DFT results

Within rev-vdW-DF2, CHNH2 adsorbed on F-precovered Ir(111) with 9.7 F atoms per nm² (A = 1.03 nm²) (remark: this method missed its lab check on clean surfaces) is found to have a formation energy (against CH4(g), NH3(g) and H2(g)) of -0.88 eV and a change in adsorption energy from the clean surface (positive if weaker) of -1.08 eV.
Within r2SCAN+rVV10//rev-vdW-DF2, Co(CO) on Co/Si-terminated CoSi(100) with 12.8 preadsorbed Si atoms per nm² (A = 1.17 nm²) (remark: the same calculation in rev-vdW-DF2 missed its lab check on clean surfaces; the slab's lower magnetic state isn't used) is found to have a formation energy (against Co(s), CH4(g), H2O(g) and H2(g)) of 1.12 eV.